Calculated properties

bare TiN(100), reaction C2H5S2* → C2H4S + S* + H* at a full inhibitor layer of 1,2-ethanedithiol (bound by ethanedithiol → C2H5S2* + ½ H2; 3.4 per nm²), 1.78 nm² cell by r2SCAN+rVV10 -> q_Bader of the reacting Ti atom at the transition state 1.88 e, q_Bader of the reacting N atom at the transition state -1.71 e, q_Bader of the reacting H atom at the transition state 0.38 e
clean ruthenium (0001) surface, reaction Al(iBu)3 → Al(iBu)2* + iBu* (Al(iBu)3 = triisobutylaluminium) at a full inhibitor layer of aniline (bound by aniline → C6H6N* + ½ H2; 1.9 per nm²), 1.57 nm² slab cell, gas phase at 10 Pa by transition-state theory on r2SCAN+rVV10 (remark: not checked against measurements; an unconfirmed saddle; the product can fall back, so it assumes a further step that takes 1 s; with estimated vibrations) -> base-10 logarithm of the per-site net rate in s⁻¹ at 150 °C, assuming no competing reactions -9.5, base-10 logarithm of the per-site net rate in s⁻¹ at 250 °C, assuming no competing reactions -7.7, base-10 logarithm of the per-site net rate in s⁻¹ at 350 °C, assuming no competing reactions -6.5
amorphous HfO2 with 6.7 OH per nm², diethylzinc adsorbed on a full inhibitor layer of (dimethylamino)trimethylsilane (bound by SiMe3(NMe2) + H* → SiC3H9* + C2H7N; 2.5 per nm²), less one molecule per cell,, 1.19 nm² cell, gas at 10 Pa by transition-state theory on optB88-vdW//r2SCAN+rVV10 (remark: not checked against measurements; one patch of a glass that a learned potential made; with estimated vibrations) -> log10 of the equilibrium site occupancy (fraction of sites) by the intact molecule at 250 °C, neglecting reactions -4.3
(110)-oriented W with a (2×1) superstructure of O in threefold hollows (one O per two surface W atoms), reaction HfCl4 → HfCl3* + Cl* at a full inhibitor layer of (dimethylamino)trimethylsilane (bound by SiMe3(NMe2) → SiC3H9* + C2H6N*; 1.2 per nm²), less one molecule per cell,, 1.70 nm² slab cell, gas phase at 10 Pa by transition-state theory on rev-vdW-DF2//r2SCAN+rVV10 (remark: not checked against measurements; with estimated vibrations) -> k_B T² d ln k/dT for the reaction from the adsorbed state at 250 °C 0.10 eV, log10(k/s⁻¹) from the adsorbed state at 250 °C 12.1, log10 of the rate constant of the reverse reaction in s⁻¹ at 250 °C 12.1, log10 of the forward rate per site in s⁻¹ at 250 °C, ignoring the reverse reaction 4.1
a-Al2O3 with an OH site density of 7.2 sites/nm², reaction O-H* + MoO2Cl2 → O-MoO2Cl* + HCl at a full inhibitor layer of (dimethylamino)dimethyl(3,3,3-trifluoropropyl)silane (bound by SiMe2(C2H4CF3)(NMe2) + H* → SiC5H10F3* + C2H7N; 1.8 per nm²), less one molecule per cell,, cell footprint 1.11 nm² by optB88-vdW//r2SCAN+rVV10 (remark: not checked against measurements; one patch of a glass that a learned potential made; the slab has a lower form) -> transition-state energy referenced to the reactants at infinite separation -0.71 eV, barrier height measured from the adsorbed state 0.81 eV, reaction energy from the separated reactants to the adsorbed products -0.99 eV, ΔE_rxn (separated reactants → separated products) -0.81 eV
methylated a-SiO2 slab modeling SiOCH, bearing 2.8 Si-CH3 groups and 1.4 OH groups per nm², reaction Co(CO)3(NO) → Co(CO)2(NO)* + CO at a full inhibitor layer of (dimethylamino)trimethylsilane (bound by SiMe3(NMe2) + H* → SiC3H9* + C2H7N; 0.7 per nm²), cell footprint 1.45 nm² by HSE06-D3(BJ)//r2SCAN+rVV10 (remark: not checked against measurements; from a constrained structure, not a true saddle; its electronic state is in doubt; one patch of a glass that a learned potential made; the slab may have a lower form) -> transition-state energy referenced to the reactants at infinite separation 0.72 eV, barrier height measured from the adsorbed state 1.30 eV, change in transition-state energy due to the inhibitor (inhibited − uninhibited, most favorable site on each) -0.14 eV
clean copper (111) surface, reaction Ru(tmm)(CO)3 → Ru(tmm)(CO)2* + CO* (Ru(tmm)(CO)3 = tricarbonyl(trimethylenemethane)ruthenium) at a full inhibitor layer of 1-octanethiol (bound by OctSH → C8H17S* + ½ H2; 6.1 per nm²), 1.48 nm² slab cell, gas phase at 10 Pa by transition-state theory on optB88-vdW//r2SCAN+rVV10 (remark: not checked against measurements; a surface atom is drawn up, over an unknown barrier; an inhibitor lifts off the surface, over an unknown barrier; from a constrained structure, not a true saddle; includes a rearrangement of the surface; the inhibitors move aside, over an unknown barrier; with estimated vibrations) -> log10(k/s⁻¹) from the adsorbed state at 250 °C -34.5, log10 of the reactive sticking probability at 250 °C -48.8
bare Co(0001), reaction Hf(NMe2)4 → C8H23HfN4* + H* (by C-H scission; Hf(NMe2)4 = tetrakis(dimethylamido)hafnium) at a full inhibitor layer of butanal (bound by butanal → C4H7O* + ½ H2; 6.1 per nm²), less one molecule per cell,, 1.47 nm² cell by r2SCAN+rVV10 (remark: not checked against measurements; an unconfirmed saddle; the inhibitors move aside, over an unknown barrier; the reference layer relaxed to a lower form) -> transition-state energy referenced to the reactants at infinite separation 1.21 eV, barrier height measured from the adsorbed state 1.76 eV